First-principles data

Calculations on YTa₃O₉ [#62] with r2SCAN yield a NN Ta–O separation of 1.93 Å and a NN Y–O separation of 2.36 Å. Calculations on CaPuV₂O₈ [#119] with r2SCAN yield a NN V–O separation of 1.71 Å, a NN Pu–O separation of 2.31 Å and a NN Ca–O separation of 2.36 Å. With r2SCAN, we obtain for HfV₆Ga₆ [#71] a minimum V–V interatomic distance of 2.56 Å, a NN V–Ga separation of 2.62 Å and a NN Hf–Ga separation of 2.78 Å. Calculations on Y₄RuIr₂ [#166] with r2SCAN yield a NN Y–Ir separation of 2.93 Å and a NN Y–Ru separation of 2.93 Å. Calculations on CuHAsO4·H2O [P-1] with r2SCAN+rVV10 yield a NN H–O separation of 0.97 Å, a NN As–O separation of 1.66 Å and a NN Cu–O separation of 1.92 Å. Calculations on LiHgCl₃ [#36] with r2SCAN+rVV10 yield a NN Li–Cl separation of 2.33 Å and a NN Hg–Cl separation of 2.46 Å. With r2SCAN, we obtain for Nb₅Si₃B [#193] a NN Nb–B separation of 2.30 Å, a minimum Nb–Nb interatomic distance of 2.63 Å and a NN Nb–Si separation of 2.67 Å. Calculations on Tl₈SnO₆ [#148] with r2SCAN+rVV10 yield a NN Sn–O separation of 2.10 Å and a NN Tl–O separation of 2.33 Å.